Simulation summary

Formula  Case  Functional  Remark  Infrared intensity (per cell, field normal to the surface) [km/mol]
α-cristobalite SiO2(101) with 4.9 single silanols per nm²  band of the O-H stretch of hydrogen-bonded OH bonded to Si (one mode per cell) at the reacting site after the step O-Ru(C5H5)* + H2O + H2O → O-Ru(OH)* + CpH + H2O (earlier: RuCp2 binds at O-H and loses Cp as CpH), 1.6 nm² cell  rev-vdW-DF2  not checked against measurements; the product may have lower forms  140